Calculated properties

hexagonal Hf in P63/mmc, Mo substituting for Hf at the I2 intrinsic stacking fault on (0001)
functional: PBEsol on r2SCAN geometries
remark: not checked against measurements; a lower structure may be missing
segregation energy (on the site nearest the fault plane, negative if bound): -0.139 eV

sphalerite-type CdTe, cadmium-site ruthenium (Ru_Cd), overall spin moment 3 μB when the defect charge is +1, 4 μB when it is 0, metastable arrangement when it is +1
functional: HISS
remark: a lower electronic state was found; one charge would lose its carrier to a band; from an extrapolated curve; such values missed their lab check
relaxation energy (charge +1, from the geometry of charge 0): 0.15 eV
Huang Rhys factor (charge +1, from the geometry of charge 0): 18

interstitial O atom near the interface of Al2O3 with Al0.25Ga0.75N(0001), 0.9 Å into the amorphous Al2O3 from interface 1, the Ga face, (0001), of Al0.25Ga0.75N against Al2O3, bonded to 3 Al at charge +1, bonded to 3 Al at charge -2
functional: HSE06
remark: one site in one model
net spin moment (charge state -1): 1 μB
length of the O atom's shortest bond, to Al (charge state -1): 1.799 Å
intrinsic atomic orbital (IAO) charge of the O atom (charge state -1): -0.72 e
largest Hirshfeld spin of one atom, on O (charge state -1): 0.55 μB

Zn_Hf near the a-HfO2/a-InGa3Zn2O8 interface, interface 1, depth 1.7 Å into a-HfO2, 6 oxygen neighbors
functional: HSE06
remark: one site in one model; shallow levels aren't counted
stable charge with the Fermi level at the VBM of amorphous InGa3Zn2O8: 0.00 e
stable charge with the Fermi level at the CBM of amorphous InGa3Zn2O8: -2 e

surface-bound acetylacetonato ligands on Al-terminated NiAl (100), 1.49 nm² cell, acac: acetylacetonate
functional: RPBE//rev-vdW-DF2
remark: not checked against measurements; at best metastable in rev-vdW-DF2; a forced packing, past saturation
mean formation energy per adsorbate (4.7 per nm², against CH4(g), H2O(g) and H2(g)): 6.19 eV

diffusion of the Cu vacancy along the coincidence interface of Al-terminated θ-CuAl2(001) with N-terminated WC-type TaN(0001), 3:15 coincidence cell, rotation angle 15°, TaN strained by 0.1% and -3.7%
functional: r2SCAN
remark: this method missed its lab check; an idealized interface
segregation energy from the same defect in bulk CuAl2 (negative if bound): -0.79 eV

bilayer of PtSSe (Se-Pt-S from the bottom) on H-MoTe2 with its upper layer shifted 7/12 of the cell's long diagonal from AbA AbC stacking, sites lettered from the bottom, anions in capitals, strained to a common lattice, AbA BcA is at 1/3
functional: r2SCAN+rVV10
remark: not checked against measurements
energy relative to AbA BcA stacking: 12.74 meV per unit cell
interlayer spacing between the facing atomic planes: 3.421 Å
electrostatic potential step (vacuum above minus below): -809.0 mV

H2O(a) + Br(a) → HBr(a) + OH(a) on Mo5Si3(110) (Si-terminated)
functional: harmonic transition-state theory on r2SCAN+rVV10//rev-vdW-DF2
remark: the same calculation in rev-vdW-DF2 missed its lab check on barriers; the path's real top is probably higher; only an estimate, as no saddle converged
log10 of the forward rate constant in s⁻¹ (200 °C, per site at unit coverages): 3.0
log10 of the forward rate constant in s⁻¹ (300 °C, per site at unit coverages): 4.8
log10 of the forward rate constant in s⁻¹ (400 °C, per site at unit coverages): 6.0
log10 of the backward rate constant in s⁻¹ (300 °C, per site at unit coverages): 12.6

clean (010) surface of β-Ga2O3, Si atom (in C3H9Si; bonded to 3 C, and to O of the surface) of reacted SiMe3Cl (split into C3H9Si (on O) and Cl (on Ga)), θ = 0.73 nm⁻²
functional: HSE06 ΔSCF on r2SCAN+rVV10 geometries
remark: its lab check passed, but had no case like this; the surface is metastable, as it has a lower form; other products may be lower
core-level Si 2p3/2 binding energy (from the vacuum level of the adsorbate-free surface, calibrated to one measured line): 106.88 eV

monoclinic HfO2 in P21/c, complex formed by hafnium-site tantalum and hafnium-site zirconium (Ta_Hf–Zr_Hf), charge 0, spin 1/2, about C1 symmetry, nucleus: Hf with 7 O at 2.04 to 2.25 Å, 3.44 Å from the atom with the most spin
functional: HSE06
remark: hardly checked against measurements for such a metal; the isotropic part lacks core polarization
principal ¹⁷⁷Hf hyperfine value (smallest in size): 6.57 MHz
principal ¹⁷⁷Hf hyperfine value (middle in size): 6.74 MHz
principal ¹⁷⁷Hf hyperfine value (largest in size): 7.41 MHz

NH3 on Al/Co-terminated CoAl(110) in the presence of preadsorbed Al(CH3) (6.6 × 10¹⁴ cm⁻²), slab cell with a surface area of 0.91 nm²
functional: rev-vdW-DF2
remark: this method missed its lab check on clean surfaces
adsorption energy (negative if bound): -0.36 eV
change in adsorption energy from the clean surface (positive if weaker): 0.58 eV

a-InGaZnO (In:Ga:Zn = 5:1:3), O atom (bonded to 1 In, 1 Ga and 2 Zn; 3.05 Å from the defect) at interstitial H (charge +1; as a hydroxyl; nearest metals Ga at 2.3 Å, In at 2.5 Å, Ga at 2.8 Å, In at 2.9 Å and Zn at 3.0 Å)
functional: HSE06 on r2SCAN geometries
remark: such values missed their lab check; a learned potential made the glass; includes a lasting rearrangement of the glass
quadrupole coupling C_Q of ¹⁷O: 3.90 MHz